First-principles data

formula, method, lattice thermal conductivity along a at 600 K by the Boltzmann equation in r2SCAN [W/(m K)], lattice thermal conductivity along b at 600 K by the Boltzmann equation in r2SCAN [W/(m K)], lattice thermal conductivity along c at 600 K by the Boltzmann equation in r2SCAN [W/(m K)], free path beyond which half of the heat is carried at 600 K by the Boltzmann equation in r2SCAN [nm], mean lattice thermal conductivity with one isotope of each element at 600 K by the Boltzmann equation in r2SCAN [W/(m K)], share of the heat-carrying phonons' scattering that is by four-phonon collisions at 600 K by the Boltzmann equation in r2SCAN [%]
M′-TaSmO₄, r²SCAN, 4.20, 3.05, 4.19, 14.6, 3.85, 8.0